{"formula": "near-interfacial H_i defect in the a-HfO2/single-layer MoS2 heterostructure", "case": "site in a-HfO2 at 0.2 Å from interface no. 1, bound to 1 O in the +1 state and to 1 Hf in the -1 state", "xc": "HSE06+D3(BJ)", "remark": "one site in one model; shallow levels aren't counted", "most stable charge state from VBM to CBM of ML MoS2 [e]": 1}
{"formula": "HfCl4 adsorbed on α-cristobalite SiO2(101) with 2.4 × 10¹⁴ OSiMe3 and 2.4 × 10¹⁴ OH per cm²", "case": "undissociated, 0.61 molecules/nm²", "xc": "RPA+rSE@PBEsol//r2SCAN+rVV10", "remark": "not checked against measurements; distant slab atoms move, so it may depend on the cell's size; one of several forms of this termination", "adsorption energy (negative if bound) [eV]": -1.03}
{"formula": "CH3C on Mo(110)", "case": "lateral cell area: 1.12 nm²", "xc": "rev-vdW-DF2", "remark": "a forced packing, past saturation", "mean formation energy per adsorbate at 11.6 per nm², against CH4(g) and H2(g) [eV]": 1.82}
{"formula": "amorphous Si3N4 film surface with NH2 and NH site densities of 4.3 and 4.3 nm⁻², respectively", "case": "bis(ethylcyclopentadienyl)ruthenium adsorbed on a full inhibitor layer of butyltrihydroxysilane (bound by Si(nBu)(OH)3 + NH2* → SiC4H11O3* + NH3; 3.4 per nm²), less one molecule per cell,, slab cell with a surface area of 1.16 nm²", "xc": "transition-state theory on ωB97M-V//r2SCAN+rVV10", "remark": "not checked against measurements; one patch of a glass that a learned potential made; the reference layer relaxed to a lower form; the slab has a lower form; with estimated vibrations", "Arrhenius E_des for intact molecular desorption at 250 °C [eV]": 1.30, "log10 of the rate constant for non-dissociative desorption in s⁻¹ at 150 °C": 2.7, "log10 of the rate constant for non-dissociative desorption in s⁻¹ at 250 °C": 5.7, "log10 of the rate constant for non-dissociative desorption in s⁻¹ at 350 °C": 7.7}
{"formula": "aqueous-phase OH⁻ attack cleaving the Nb–N linkage of the NbO(OH)2-NHNbO(OH)2 cluster representing an oxidized niobium nitride surface", "case": "hydrolysis in 1 M etchant with 3 extra explicit solvent waters", "xc": "ωB97M-V/SMD//B3LYP-D4", "remark": "this method missed its lab check; the metal has fewer neighbors than in many solids, so may react far more easily than its film; the metal may hold too few waters; ωB97M-V's barriers on metals are below measured ones; forms with a further bridge, which can be much lower, were left out", "contribution of the gas-phase electronic energy to Δ‡G at T = 25 °C [kJ/mol]": 66.3, "solvation contribution to the Gibbs free energy of activation (implicit solvent, 25 °C) [kJ/mol]": -1.9, "zero-point component ΔE_ZPE of the Gibbs activation energy at 25 °C [kJ/mol]": -6.7, "thermal enthalpy component of the free energy barrier at 25 °C [kJ/mol]": 1.3, "entropic contribution (−TΔS‡) to the Gibbs free energy of activation at 25 °C [kJ/mol]": -4.5}
{"formula": "proton bound to O at the head-to-tail 90° domain wall on (101) in tetragonal PbTiO3", "case": "charge: +1, defect position (nonpolar parent cell): (0.5, 0, 0.5), domain-wall area per defect: 89 Å²", "xc": "PBEsol on r2SCAN+rVV10 geometries", "remark": "not checked against measurements; a lower bound", "clean-wall barrier for an equal wall area [eV]": 0.047}
{"formula": "amorphous In-Ga mixed oxide with a molar In-to-Ga ratio of 2:1", "case": "O atom (bonded to 1 In and 2 Ga; 2.85 Å from the defect) at an O vacancy holding one H (charge +1; as H on metal; the missing O was bonded to 1 In and 2 Ga; nearest metals Ga at 2.1 Å, Ga at 2.5 Å, In at 3.1 Å, Ga at 3.2 Å and Ga at 3.6 Å)", "xc": "r2SCAN meta-GGA", "remark": "not checked against measurements; a learned potential made the glass; without the cell's charged background, about 0.2 eV higher per unit of positive charge; with the core hole its sign may differ", "ΔEB(O 1s, initial state) with respect to the pristine-film O average [eV]": 0.01, "ΔEB(O 1s, initial state) with respect to the same site in the defect-free cell [eV]": 0.11}
{"formula": "polar orthorhombic (Pca21) ZrO2 with La on 3.12% of the cation sites, Y on 3.12% of the cation sites and compensating vacancies on 1.56% of the O sites", "case": "stress-free, one quasi-random Zr30LaYO63 cell, single domain, axis 1 the long one and 3 along the polarization as counted from fluorite", "xc": "r2SCAN+rVV10", "remark": "not checked against measurements", "C44 [GPa]": 83, "C55 [GPa]": 81, "C66 [GPa]": 112}
{"formula": "H-terminated Si(100)-(2×1), one H per surface dimer atom", "case": "reaction TiI4 → TiI3* + I* (opening one of the surface's Si-Si bonds), slab cell with a surface area of 1.18 nm²", "xc": "r2SCAN+rVV10", "remark": "this method missed its lab check on barriers", "activation energy from the adsorbed state [eV]": 1.44, "energy of the transition state with respect to the separated reactants [eV]": 0.99}
{"formula": "gas-phase dissociation SnEtCl2 → SnEtCl + Cl", "xc": "r2SCAN-D4//ωB97X-D3(BJ)", "remark": "not checked against measurements", "BDE(0 K) [eV]": 2.84}
{"formula": "Hf0.5Zr0.5O2 in the tetragonal P42/nmc structure with Mn replacing 6.25% of the cations, charge-balanced by vacancies on 3.12% of the O sites", "case": "stress-free, Hf15Zr15Mn2O62 SQS supercell, one configuration", "xc": "DFT (PBEsol)", "remark": "the same calculation in r2SCAN+rVV10 missed its lab check", "energy relative to the polar orthorhombic Pca2_1 phase [meV per formula unit]": 10.7}
{"formula": "the gas-phase reaction Si(CH3)2(N(CH3)2)2 + C6H5OH → Si(CH3)2(OC6H5)(N(CH3)2) + HN(CH3)2", "case": "second reactant: a molecular model of a phenolic hydroxyl; surface modeled: an oxidised carbon mask, or a resist", "xc": "r2SCAN-D4//ωB97X-D3(BJ)", "remark": "not checked against measurements; part of the path wasn't followed, so the barrier may be higher", "singlet TS enthalpy relative to isolated reactants (T = 298 K) [kJ/mol]": 42.3}
{"formula": "amorphous In-Ga mixed oxide with a molar In-to-Ga ratio of 1:2", "case": "O atom (bonded to 1 In and 2 Ga; 3.37 Å from the defect) at an O vacancy (charge 0; the missing O was bonded to 2 In and 1 Ga; nearest metals Ga at 1.6 Å, In at 1.9 Å, In at 2.4 Å, Ga at 3.0 Å and Ga at 3.4 Å)", "xc": "HSE06 on r2SCAN geometries", "remark": "such values missed their lab check; a learned potential made the glass", "C_Q (e²qQ/h) of ¹⁷O [MHz]": 5.63}
{"formula": "S⁻ + OsS⁺ ion-pair channel of gas-phase OsS2 under electron impact", "xc": "CCSD(T)//ωB97X-D3(BJ)", "remark": "not checked against measurements; some of this molecule's thresholds have a large triples correction; a ground state's spin is unsure", "thermochemical threshold Eth(0 K) [eV]": 11.19}
{"formula": "gas-phase dissociative ionization e⁻ + InMe2(NH2) → InMe(NH2)⁺ + CH3 + 2 e⁻", "xc": "r2SCAN-D4//ωB97X-D3(BJ)", "remark": "not checked against measurements", "thermochemical threshold Eth(0 K) [eV]": 8.75}
{"formula": "bond cleavage in MoO2(NH2)Cl2* yielding MoO2(NH)Cl2* and H* on the Mo/N-terminated (001) facet of β-phase Mo2N", "xc": "harmonic transition-state theory on optB88-vdW//rev-vdW-DF2", "remark": "the same calculation in rev-vdW-DF2 missed its lab check on barriers", "log10 of the forward rate constant in s⁻¹ at 200 °C": -2.0, "log10 of the forward rate constant in s⁻¹ at 300 °C": 0.7, "log10 of the forward rate constant in s⁻¹ at 400 °C": 2.7, "log10 of the site-normalized backward rate constant in s⁻¹ at unit coverages, 300 °C": 2.7}